Computed values

| crystal | space group | case | theory | result |
|---|---|---|---|---|
| MgLaZn₂Cd | I-4m2, No. 119 | at the lattice parameters of MgLaZn₂In | HISS | calculated band gap 0.00 eV |
| PbRuTeO₆ | P312, No. 149 | at p = 10 GPa | CAM-B3LYP | largest on-site spin moment 1.307 μB |